| compound | system | functional | remark | Hirshfeld charge on the Co in the product [e] |
|---|---|---|---|---|
| gas-phase oxidative addition CoCp(CO) + CH4 → CoH(CH3)Cp(CO) | - | ωB97X-D3(BJ) | a species has a lower, rearranged form; a species is a high-lying singlet, not what would really form | 0.05 |
| the gas-phase reaction CoCp(CO) + SiH3NHSiH3 → CoH(N(SiH3)2)Cp(CO) | second reactant: a molecular model of an imide bridge; surface modeled: silicon nitride | ωB97X-D3(BJ) | - | 0.12 |